SnAgPdHf (F-43m) by LDA -> energy of formation -0.39 eV/atom
Pb3STe2 (P-3m1) by GGA-PBEsol -> energy of formation -0.42 eV/atom
ZnSn3Se4 (Amm2) by PET-OMat-S (machine-learned potential) -> energy of formation -0.41 eV/atom
InCuGeS4 (I-4) by LDA -> energy of formation -0.53 eV/atom
NiCd2Zn3O6 (R3) by HSE -> energy of formation -1.28 eV/atom
CoBa3N2O (P4/mmm) by r²SCAN -> energy of formation -1.20 eV/atom
Hf2Te2SeS7 (P1) by SCAN (remark: doubtful: it includes the strain energy of another functional's geometry) -> energy of formation -0.87 eV/atom
La2Ir2Ag (Immm) by rev-vdW-DF2 (remark: doubtful: it includes the strain energy of another functional's geometry) -> energy of formation -0.57 eV/atom
PtSe (P4_2/mmc) by RPA@r²SCAN -> energy of formation -0.32 eV/atom
Na2HgBr2Cl2 (Cmmm) by PET-OMAD-S+D3(BJ) (machine-learned potential) -> energy of formation -1.37 eV/atom
Al9Nb2Ti (P-3m1) by r²SCAN -> energy of formation -0.35 eV/atom
GaAsSSe3 (P1) by PET-OMat-S+D3(BJ) (machine-learned potential) -> energy of formation -0.22 eV/atom